Calculated properties

Crystal  Space group  System  Method  Result
TaFe2Al  P4/mmm  -  r2SCAN meta-GGA  a 4.116 Å; lattice parameter c 2.994 Å
WCrB (tungsten chromium boride)  Immm, orthorhombic  -  r2SCAN meta-GGA  a 3.053 Å; lattice parameter b 4.644 Å; lattice parameter c 9.132 Å
MnCuGa  P-6m2  -  DFT (PBEsol)  a 4.074 Å; lattice parameter c 2.660 Å; ρ_calc 8.174 g/cm^3; avg. NN distance r_NN 2.455 Å; minimum interatomic distance 2.352 Å
Sc-Pd compound Sc3Pd7  P-1, triclinic  Cd atom occupying a Pd lattice site (Cd_Pd) (site 4 of 4), 1 in 21  DFT (PBEsol)  a 4.047 Å; lattice parameter b 5.562 Å; lattice parameter c 7.553 Å; average nearest-neighbor distance at the 12-coordinate dopant site 2.847 Å; volume change per atom 1.026 %
Hf2Zr2VS10 (hafnium zirconium vanadium sulfide)  P3m1, trigonal  -  r2SCAN+D3(BJ)  a 3.594 Å; lattice parameter c 28.88 Å
omega-Ti  -  Co at a substitutional site (Co_Ti) (11-fold site), 1 in 36  r2SCAN meta-GGA  a 4.543 Å; lattice parameter c 2.824 Å; average nearest-neighbor distance at the 11-coordinate dopant site 2.844 Å; volume change per atom -1.114 %
InGa3AsSb3  Cm  -  r2SCAN meta-GGA  a 6.239 Å; lattice parameter b 5.538 Å; lattice parameter c 10.84 Å; ρ_calc 6.778 g/cm^3; avg. NN distance r_NN 2.772 Å; β angle of the conventional unit cell 91.16 deg
Be3ZnS3Se  R3m  Te substituting for Se, 1 in 4  r2SCAN meta-GGA  a 3.605 Å; lattice parameter c 35.73 Å; average nearest-neighbor distance at the 4-coordinate dopant site 2.448 Å; volume change per atom 1.975 %